DFT results

Compound; Symmetry; Case; Theory; Result
Bi2O3; R-3; ion: Cu, by: interstitial, directions: 1; r2SCAN (on a learned potential's structures, which DFT didn't relax again where its forces were small, with any size correction from that potential's own relaxations); interstitial Cu migration barrier along the lowest-energy path 1.21 eV
ZrW2O8; P-1; -; G0W0@r2SCAN (with r2SCAN's spin-orbit coupling added); "computed Eg^dir (G0W0+SOC) 4.24 eV; computed energy difference between the lowest direct and fundamental quasiparticle gaps (G₀W₀ including spin–orbit coupling) 1.02 eV"